Within r2SCAN+SOC, V(Au)⁰ (next to 12 Au) in Au4Cu in I4/mmm, no. 139 (25 atoms per supercell) is found to have a DOS within ~0.4 eV of EF of 0.268 states/eV per atom. La3Zn8In3 in C2/m, no. 12 was studied in rev-vdW-DF2, where its DOS within ~0.4 eV of EF equals 0.523 states/eV per atom. Cu(Zn) in PtAu2Zn in P4mm, no. 99 (site fraction 1/8) was studied in HSE12s, where its DOS within ~0.4 eV of EF equals 0.229 states/eV per atom. Within optB88-vdW, Au(Al) in aluminum diboride (AlB2) in P6/mmm, no. 191 (site fraction 1/24) is found to have a DOS within ~0.4 eV of EF of 0.134 states/eV per atom. Ag(Pt) (next to 3 Ca, 3 In, 1 La and 4 Pt) in CaLaPt4In2 in P-6m2, no. 187 (site fraction 1/16) was studied in DFT (r2SCAN), where its DOS within ~0.4 eV of EF equals 0.427 states/eV per atom. Co(Ni) (4-fold site) in Sr2IrNi3Sn4 in P-4m2, no. 115 (site fraction 1/12) was studied in r2SCAN+rVV10, where its DOS within ~0.4 eV of EF equals 0.559 states/eV per atom. Within r2SCAN+D3(BJ)-ATM, tungsten diarsenide (WAs2) in C2/m, no. 12 is found to have a DOS within ~0.4 eV of EF of 0.368 states/eV per atom. Pd2Pt7AuAg in Cm was studied in DFT (r2SCAN), where its DOS within ~0.4 eV of EF equals 1.225 states/eV per atom and its E_mix (ref. Pd2Au8Ag and Pd2Pt8Ag, both C2/m) equals 23.14 meV per atom. Within optB86b-vdW, MgNiSi in P4/nmm, no. 129 is found to have a DOS within ~0.4 eV of EF of 0.512 states/eV per atom. V(Rh)⁰ in Sr3RhN3 in P6_3/m, no. 176 (28 atoms per supercell) was studied in HSEsol, where its DOS within ~0.4 eV of EF equals 0.500 states/eV per atom. V(Ba)⁰ in Ba2SrPd9 in C2/m, no. 12 (36 atoms per supercell) was studied in DFT (r2SCAN) (remark: doubtful: the average over energy may be far from the value at the Fermi level itself, and can even change the other way), where its DOS within ~0.4 eV of EF equals 0.715 states/eV per atom. Sr3PtSn3 in P-1, no. 2 was studied in mBEEF, where its DOS within ~0.4 eV of EF equals 0.408 states/eV per atom.